MnF3 (C2/c): theory against experiment

### Formation energy
| source | value | notes |
|---|---|---|
| PBE+U | -2.787 eV/atom | calculated |
| HSE06+D3 | -2.747 eV/atom | calculated |
| r2SCAN+U | -2.774 eV/atom | calculated |
| r2SCAN+U+rVV10 | -2.769 eV/atom | calculated |
| r2SCAN+rVV10 | -2.865 eV/atom | calculated |
| HSE06 | -2.726 eV/atom | calculated |
| measured | -1071.1 kJ/mol, or -2.7753 eV/atom | formation enthalpy, 298 K |
| measured | -261 kcal/mol, or -2.83 eV/atom | formation enthalpy, 298.15 K |
| measured | -1071 kJ/mol, or -2.775 eV/atom | formation enthalpy, 298.15 K |

### Curie-Weiss temperature
| source | value | notes |
|---|---|---|
| r2SCAN+U | 216 K | calculated |
| r2SCAN+U fit to orders | 213 K | calculated |
| measured | 8 K | Curie-Weiss fit above about 50 K, magnetic susceptibility |

### Cohesive energy
| source | value | notes |
|---|---|---|
| r2SCAN+rVV10 | 4.4 eV/atom | calculated |
| measured | 4.12 eV per atom | heats of formation |